DFT (PBEsol) run on Cd2HgSeTe2 in Imm2, #44 finished: VRH shear modulus G = 13.95 GPa, Young's modulus (Voigt–Reuss–Hill average) = 37.89 GPa, Hill-averaged Poisson ratio = 0.358, polycrystalline longitudinal elastic wave velocity v_l = 3.114 km/s, transverse elastic wave velocity in the polycrystal = 1.466 km/s, Debye characteristic temperature from elastic data = 154.1 K
optB86b-vdW run on Zr3Al in Pmmn, #59 (remark: doubtful: the average over energy may be far from the value at the Fermi level itself, and can even change the other way) finished: N(E) within ~0.2 eV of E_F = 0.940 states/eV per atom